DFT results

With optB88-vdW//rev-vdW-DF2, we obtain for AlH(CH$_3$)$_2$* → Al(CH$_3$)$_2$* + H* on a NiAl(110) slab (Al/Ni-terminated) with a preadsorbed Cp coverage of 3.7 nm⁻² (1.64 nm² of surface per periodic cell) (remark: the same calculation in rev-vdW-DF2 missed its lab check on clean surfaces' barriers; an adsorbed state may be short-lived; the layer rearranges into a higher form than its reference, and a lower one may exist) a reverse activation energy relative to the separately adsorbed products of 0.17 eV.
With RPBE//rev-vdW-DF2, we obtain for the reaction N2H4* → 2 NH2* on Ru(0001) precovered with 2.9 tmm per nm² (1.02 nm² cell, tmm: trimethylenemethane) a reverse activation energy relative to the separately adsorbed products of 1.99 eV and a coverage-induced shift of the transition-state energy from its clean-surface value, both relative to the gas phase of 1.69 eV.
Calculations on the reaction SiH2Cl2* → SiH2Cl* + Cl* on Co/Si-terminated CoSi(100) precovered with 3.4 CH2CHCH2 per nm² (1.17 nm² cell) with r2SCAN+rVV10//rev-vdW-DF2 (remark: the same calculation in rev-vdW-DF2 missed its lab check on clean surfaces' barriers; the layer rearranges into a higher form than its reference, and a lower one may exist; the saddle has no imaginary mode on a rigid slab; the slab's lower magnetic state isn't used) yield a reverse activation energy relative to the separately adsorbed products of 1.04 eV.
Calculations on TaBr* decomposition into Ta* and Br* on the Si-terminated (10-12) surface of TaSi$_2$ precovered with 3.9 Cl atoms per nm² (1.53 nm² of surface per periodic cell) with RPBE//rev-vdW-DF2 (remark: an adsorbed state may be short-lived; only an estimate, as no saddle converged) yield a reverse activation energy relative to the separately adsorbed products of 0.69 eV.
Calculations on adsorbed SiH$_3$CH$_3$ splitting into adsorbed CH$_3$ and adsorbed SiH$_3$ on the Si-terminated (111) facet of CoSi$_2$, precovered with 6.3 CH$_2$CHCH$_2$ nm⁻² (1.12 nm² of surface per periodic cell) with rev-vdW-DF2 (remark: this method missed its lab check on clean surfaces' barriers; the surface itself rearranges; the layer rearranges into a higher form than its reference, and a lower one may exist; the barrier may be too high, as the path starts above the reactants' lowest state; a structure isn't fully relaxed; the search may have missed a lower arrangement of the layer; the barrier may be too low, as DFT didn't follow the whole path) yield a reverse activation energy relative to the separately adsorbed products of 2.34 eV.
With optB88-vdW//rev-vdW-DF2, we obtain for the surface reaction H$_2$O(ads) + Cl(ads) → HCl(ads) + OH(ads) on Mo(110) bearing 5.3 preadsorbed Cl per nm² (1.12 nm² of surface per periodic cell) (remark: the same calculation in rev-vdW-DF2 missed its lab check on clean surfaces' barriers; an adsorbed state may be short-lived; the saddle has no imaginary mode on a rigid slab; the layer rearranges into a higher form than its reference, and a lower one may exist) a reverse activation energy relative to the separately adsorbed products of 0.21 eV.
With optB88-vdW//rev-vdW-DF2, we obtain for the bond-breaking step O$_3$* → O$_2$* + O* on oxygen-precovered rhodium (111), 9.9 O nm⁻² (1.01 nm² of surface per periodic cell) (remark: the same calculation in rev-vdW-DF2 missed its lab check on clean surfaces' barriers; the layer rearranges into a higher form than its reference, and a lower one may exist; the saddle has no imaginary mode on a rigid slab; the search may have missed a lower arrangement of the layer) a reverse activation energy relative to the separately adsorbed products of 1.66 eV.
With RPBE//rev-vdW-DF2, we obtain for the dissociation of adsorbed AlH(CH$_3$)$_2$ into adsorbed AlH(CH$_3$) and CH$_3$ on Al-terminated Al$_3$Ti(110) with 10.0 preadsorbed Cl atoms per nm² (1.4 nm² of surface per periodic cell) (remark: the surface itself rearranges; the layer rearranges into a lower form than its reference; an adsorbed state may be short-lived; the layer has a lower arrangement that the search missed; may include a further rebuilding of the surface; only an estimate, as no saddle converged) a reverse activation energy relative to the separately adsorbed products of 0.40 eV.
With r2SCAN+rVV10//rev-vdW-DF2, we obtain for the reaction NiCl2* + H* → NiCl* + HCl* on Si-terminated NiSi2(111) precovered with 7.8 H per nm² (1.15 nm² cell) (remark: the same calculation in rev-vdW-DF2 missed its lab check on clean surfaces' barriers; an adsorbed state may be short-lived; the layer rearranges into a higher form than its reference, and a lower one may exist) a reverse activation energy relative to the separately adsorbed products of 0.85 eV.
Calculations on the reaction CH3CH2I* → CH2CH2I* + H* on Ir(111) precovered with 2.9 CH2CHCH2 per nm² (1.03 nm² cell) with RPBE//rev-vdW-DF2 (remark: the layer rearranges into a higher form than its reference, and a lower one may exist; further bonds break past the saddle; the top lies below the separated reactants or products) yield a reverse activation energy relative to the separately adsorbed products of -0.13 eV and a coverage-induced shift of the transition-state energy from its clean-surface value, both relative to the gas phase of 1.20 eV.
Calculations on the SiH$_3$Cl* → SiH$_3$* + Cl* step on Si-terminated NbSi$_2$(10-12) at a N(CH$_3$)$_2$ precoverage of 3.9 nm⁻² (1.53 nm² of surface per periodic cell) with optB88-vdW//rev-vdW-DF2 (remark: the same calculation in rev-vdW-DF2 missed its lab check on clean surfaces' barriers; the surface itself rearranges; the layer rearranges into a higher form than its reference, and a lower one may exist; only an estimate, as no saddle converged) yield a reverse activation energy relative to the separately adsorbed products of 1.16 eV.
With optB88-vdW//rev-vdW-DF2, we obtain for the reaction HI* → H* + I* on Al-terminated Al3Ta(110) precovered with 6.5 I per nm² (1.4 nm² cell) (remark: the same calculation in rev-vdW-DF2 missed its lab check on clean surfaces' barriers; the surface itself rearranges; the layer rearranges into a lower form than its reference; the layer rearranges into a higher form than its reference, and a lower one may exist; an adsorbed state may be short-lived; the layer has a lower arrangement that the search missed; the products may have a lower form, or attract) a reverse activation energy relative to the separately adsorbed products of 0.96 eV.
With RPBE//rev-vdW-DF2, we obtain for the reaction Si$_3$H$_8$(a) + F(a) → SiH$_3$SiH$_2$SiH$_2$(a) + HF(a) on Si-terminated (112) tetragonal WSi$_2$ precovered to 14.5 F per nm² (1.24 nm² of surface per periodic cell) (remark: the surface itself rearranges; the layer rearranges into a lower form than its reference; the layer rearranges into a higher form than its reference, and a lower one may exist; the layer has a lower arrangement that the search missed; may include a further rebuilding of the surface) a reverse activation energy relative to the separately adsorbed products of 1.97 eV.
Calculations on the reaction Si2H6* → 2 SiH3* on Ni-terminated δ-Ni2Si(100) (axes b < a < c) precovered with 5.7 Cl per nm² (1.05 nm² of surface per periodic cell) with RPBE//rev-vdW-DF2 (remark: a lower path, on which other bonds change too, may exist) yield a reverse activation energy relative to the separately adsorbed products of 2.22 eV and an E$_{TS}$ relative to the gas-phase reactant of 0.97 eV.
Calculations on the decomposition of SiH$_2$I$_2$* to SiH$_2$I* + I* on the Ni/Si termination of NiSi(111) in the presence of preadsorbed nickel (7.8 atoms/nm²) (1.16 nm² of surface per periodic cell) with RPBE//rev-vdW-DF2 (remark: a bond is so stretched that an adsorbate may be little more than its pieces; the path may rise further; only an estimate, as no saddle converged; further bonds break past the saddle) yield a reverse activation energy relative to the separately adsorbed products of 0.44 eV.
With r2SCAN+rVV10//rev-vdW-DF2, we obtain for the dissociation of adsorbed SiH$_2$Cl$_2$ into adsorbed SiHCl$_2$ and H on the Cl-covered, Si-terminated Mo$_3$Si(110) surface (8.9 Cl nm⁻²) (1.35 nm² of surface per periodic cell) (remark: the same calculation in rev-vdW-DF2 missed its lab check on clean surfaces' barriers; the layer rearranges into a higher form than its reference, and a lower one may exist; the barrier may be too low, as DFT didn't follow the whole path) a reverse activation energy relative to the separately adsorbed products of 1.23 eV.